DFT results

According to LDA, GaBAsSb in R3m (remark: without LO-TO splitting) has a highest-frequency Γ mode without LO–TO splitting of 726 cm⁻¹.
At the PET-MAD-S 1.6 (machine-learned potential) level, SnWO5 in I4mm (remark: without LO-TO splitting) shows a highest-frequency Γ mode without LO–TO splitting of 1033 cm⁻¹.
According to PBEsol, titanium orthosilicate in F-43m (at the lattice parameters of ZrSiO4) (remark: without LO-TO splitting) has a highest-frequency Γ mode without LO–TO splitting of 876 cm⁻¹.
At the PBEsol level, Pb2HfTiO6 in R3m (remark: without LO-TO splitting) shows a highest-frequency Γ mode without LO–TO splitting of 809 cm⁻¹.
At the PBE level, Ge3Si in R3m (-3% biaxial strain in the (10-10) plane) (remark: without LO-TO splitting) shows a highest-frequency Γ mode without LO–TO splitting of 407 cm⁻¹.
At the rev-vdW-DF2 level, MoAl in Cmmm (remark: without LO-TO splitting) shows a highest-frequency Γ mode without LO–TO splitting of 354 cm⁻¹.
According to PBEsol, AlB3As4 in P-43m (remark: without LO-TO splitting) has a highest-frequency Γ mode without LO–TO splitting of 635 cm⁻¹.
At the PET-MAD-S 1.6 (machine-learned potential) level, Hf3TaC4 in P4/mmm (remark: without LO-TO splitting) shows a highest-frequency Γ mode without LO–TO splitting of 628 cm⁻¹.
According to PBEsol, CSi3 in P-4m2 (remark: without LO-TO splitting) has a highest-frequency Γ mode without LO–TO splitting of 627 cm⁻¹.
According to PBEsol, In3AsSb2 in Imm2 (ε_[100] = -1.5%, uniaxial) (remark: without LO-TO splitting) has a highest-frequency Γ mode without LO–TO splitting of 210 cm⁻¹.
According to PBE, Ca3Mg3N4 in P2/m (remark: without LO-TO splitting) has a highest-frequency Γ mode without LO–TO splitting of 682 cm⁻¹.
At the PBE level, marcasite-type ruthenium diarsenide in Pnnm (ε_[010] = +1.5%, uniaxial) (remark: without LO-TO splitting) shows a highest-frequency Γ mode without LO–TO splitting of 286 cm⁻¹.
According to LDA, In4Se3S in Pm-3m (ε_[111] = +3%, uniaxial) (remark: without LO-TO splitting) has a highest-frequency Γ mode without LO–TO splitting of 162 cm⁻¹.
According to PET-OMat-S (machine-learned potential), PdNiSi2 in P4mm (remark: without LO-TO splitting) has a highest-frequency Γ mode without LO–TO splitting of 374 cm⁻¹.
At the PBE level, Ge3C in P3m1 (remark: without LO-TO splitting) shows a highest-frequency Γ mode without LO–TO splitting of 589 cm⁻¹.
At the PBEsol level, BaPbZr2O6 in Amm2 (remark: without LO-TO splitting) shows a highest-frequency Γ mode without LO–TO splitting of 718 cm⁻¹.
At the PET-MAD-S 1.6 (machine-learned potential) level, RbPb2I5 in I4/mcm (remark: without LO-TO splitting) shows a highest-frequency Γ mode without LO–TO splitting of 116 cm⁻¹.
According to PBE, CdZnSeTe in P3m1 (remark: without LO-TO splitting) has a highest-frequency Γ mode without LO–TO splitting of 191 cm⁻¹.
At the WC level, a freestanding sheet of Zn2PBr (remark: without LO-TO splitting) shows a highest-frequency Γ mode without LO–TO splitting of 379 cm⁻¹.
At the rev-vdW-DF2 level, WMoSe4 in P-6m2 (-0.8% biaxial strain in the (0001) plane) (remark: without LO-TO splitting) shows a highest-frequency Γ mode without LO–TO splitting of 345 cm⁻¹.
According to MACE-MPA-0 (machine-learned potential), CdNiO2 in P3m1 (remark: doubtful: it relaxed to a cell whose proportions differ from the given one's by over 8%; without LO-TO splitting) has a highest-frequency Γ mode without LO–TO splitting of 506 cm⁻¹.
According to PBEsol, cubic niobium nitride (remark: without LO-TO splitting) has a highest-frequency Γ mode without LO–TO splitting of 409 cm⁻¹.
According to r²SCAN, B2 LaHg (remark: without LO-TO splitting) has a highest-frequency Γ mode without LO–TO splitting of 74 cm⁻¹.
At the LDA level, rhombohedral lanthanum aluminate in R-3c (remark: without LO-TO splitting) shows a highest-frequency Γ mode without LO–TO splitting of 778 cm⁻¹.